DFT results

formula	symmetry	case	theory	remark	result
ordered AlP0.75As0.25	P3m1	Sb replacing As (Sb_As), 1/4 substitution	PBEsol	-	substitutional energy 1.14 eV
Pt7Pd2	P-31m	(0001) surface, 20.3 Å film	HSE06	-	calculated electronic band gap 0.00 eV
Y5SiSe4	I4/m	(100) face, 13.6 Å thick film	LDA	-	calculated electronic band gap 0.00 eV
YNa2KI6	R3	neutral Na vacancy (V_Na) (site 1 of 2), 30-atom host supercell	LDA	doubtful: the moment doesn't fit the electron count, so bands are partly filled on this k-mesh	net magnetic moment of the simulation cell (spin only) 0.873 Bohr magnetons; highest spin moment of any atom 0.131 Bohr magnetons
Pd3AuCu	C2/c	(001) surface, 8.9 Å film	MS-PBEl	-	work function φ 5.08 eV
Ta2Se	P4/nmm	Cl substituting for Se, 1 in 8	SCAN+rVV10	-	electronic density of states near the Fermi level (within about 0.4 eV) 0.588 states/eV per atom
Fe2NbZrAs2	Pmn21	-	LDA	-	calculated electronic band gap 0.00 eV
HfTeH2	R3m	-	HSE06	-	calculated E_g^dir 1.343 eV; hole effective mass (harmonic mean over directions) 0.265 mₑ
Ti4N5	I4/m	(100) face, 9.9 Å thick film	optB88-vdW	doubtful: it includes the strain energy of another functional's geometry	γ_surf 1.71 J m-2
CuCaO2	Cmcm	-	HSE06	doubtful: the k-points may have missed a band edge, or a crossing of bands	electronic density of states near the Fermi level (within about 0.4 eV) 0.114 states/eV per atom
V5S8	C2/m	Co replacing vanadium (Co_V) (site 1 of 3), 1/10 substitution	optPBE-vdW	doubtful: the moment doesn't fit the electron count, so bands are partly filled on this k-mesh	calculated electronic gap between occupied and empty levels 0.000 eV
L12 Co3Ta	-	Hf replacing Ta (Hf_Ta), 1/8 substitution	r2SCAN	-	length of lattice vector a 3.608 Å; avg. dopant–NN distance (12 neighbors) 2.582 Å; per-atom volume change ΔV/V_0 0.647 %
Zn4AuPt3	P4/mmm	(110) face, 8.1 Å thick film	HISS	-	electronic density of states near the Fermi level (within about 0.2 eV) 0.252 states/eV per atom
Cu2ScY	P4/mmm	(110) face, 7.0 Å thick film	PBEsol	-	work function φ 3.35 eV
TaHfGe	P4/nmm	(001) face, 22.2 Å thick film	optB88-vdW	-	work function φ 3.25 eV
SnPt3Se8	C2/m	Ga substituting for Pt (site 1 of 2), 1 in 6	r2SCAN+D3(BJ)	-	length of lattice vector a 22.49 Å; b 3.755 Å; unit-cell parameter c 6.516 Å; avg. dopant–NN distance (6 neighbors) 2.600 Å; per-atom volume change ΔV/V_0 -2.438 %
NbTaTi2C4	I4/mmm	neutral C vacancy (V_C) (next to 1 Nb, 1 Ta and 4 Ti), 32-site supercell, all Δμ = 0 relative to the elemental phases	PBEsol	-	defect formation enthalpy ΔH_f 0.63 eV
Pd3Sr2P3	Immm	Ca replacing Sr (Ca_Sr) (next to 6 P and 8 Pd), doped with 25% calcium	PBEsol	-	electronic density of states near the Fermi level (within about 0.4 eV) 0.369 states/eV per atom
AlCd3Pt4	Fmmm	-	r2SCAN	-	volume per atom 16.4 Å³/atom
PbCaF6	Fm-3m	In replacing Pb (In_Pb), 1/4 substitution	r2SCAN	doubtful	substitutional energy 0.83 eV
In8Ag	I4/mmm	(100) face, 19.6 Å thick film	r2SCAN+rVV10	doubtful: it includes the strain energy of another functional's geometry	γ_surf 0.56 J m-2
TaZrC	-	(110) thin film, approximately 9 Å thick, indexed in the unit cell of the ordered structure	PBEsol	-	electronic density of states near the Fermi level (within about 0.2 eV) 0.741 states/eV per atom
AlInCu2O4	Imm2	-	PBE0-1/3	-	calculated largest gap near E_F 4.147 eV; calculated electronic gap between occupied and empty levels 4.147 eV
RuLaCa2Sr	P4/mmm	neutral La vacancy (V_La), 30-atom host supercell	HSE06	-	electronic density of states near the Fermi level (within about 0.4 eV) 0.716 states/eV per atom